Computed values

(11-20)-oriented Sc<sub>2</sub>SeS surface (space group R3m), 9.1-Å-thick slab | DFT-HSE06 | calculated bandgap: 0.00 eV
cerium scandium silicide CeScSi (space group I4/mmm), (001) facet, 7.8-Å-thick slab | DFT-r2SCAN | calculated bandgap: 0.00 eV
indium gallium fluoride In<sub>2</sub>GaF<sub>6</sub> (space group C2/m) | DFT-HSE06 | calculated bandgap: 0.00 eV
Y<sub>3</sub>PAs<sub>2</sub> (space group Immm) | DFT-r2SCAN | calculated bandgap: 0.00 eV
Hf5CN4 (space group C2/m), (110) surface, 12.1 Å film | DFT-r2SCAN | calculated bandgap: 0.00 eV
ordered In₀.₂₅Al₀.₂₅Ga₀.₅Sb₀.₂₅As₀.₇₅ (space group Pmm2) | PBEsol0 | calculated bandgap: 1.31 eV
Ti<sub>3</sub>Pd<sub>4</sub>In<sub>2</sub> intermetallic (space group P-3m1), (10-10) facet, 11.5-Å-thick slab | DFT-PBEsol | calculated bandgap: 0.00 eV
SrMg4Ag2 (space group P42/mnm), (001) surface, 6.8 Å film | DFT-HSE06 | calculated bandgap: 0.00 eV
InSbO3 (space group R-3), sheet, 3 layers | HSE06+D3(BJ) | calculated bandgap: 4.29 eV
copper iron sulfide CuFe<sub>2</sub>S<sub>3</sub> (space group Pnma), (010) facet, 9.6-Å-thick slab | HISS (remark: doubtful) | calculated bandgap: 1.31 eV
BeZnSn2As4 (space group I-4) | vdW-DF3-opt2 | calculated bandgap: 0.32 eV
P<sub>2</sub>Se<sub>3</sub> (space group C2/m) | M05 | calculated bandgap: 1.59 eV